Calculated properties

| Crystal | Case | Theory | Remark | Result |
|---|---|---|---|---|
| Ni(PF3)* on Si-precovered Ni-terminated δ-Ni2Si(100) (cell axes ordered b < a < c, 15.3 Si per nm²) | surface cell area 1.05 nm² | rev-vdW-DF2 | - | shortest Ni–Si bond length between adsorbate and surface 2.17 Å; intra-adsorbate Ni–P bond length 2.08 Å; intra-adsorbate F–P bond length 1.58 Å |
| Ni(dmap)2 adsorbed on Ni/Si-terminated NiSi(010) (axes b < a < c) | dmap: 1-dimethylamino-2-propoxide | rev-vdW-DF2 | some starts fell apart, so it may be short-lived | shortest Ni–Si bond length between adsorbate and surface 2.27 Å; shortest bond from adsorbate Ni to surface Ni 2.71 Å; shortest O–Si bond length between adsorbate and surface 1.77 Å; longest C-C bond length in the adsorbate 1.53 Å; longest Ni-O bond length in the adsorbate 2.00 Å; intra-adsorbate C–O bond length 1.46 Å |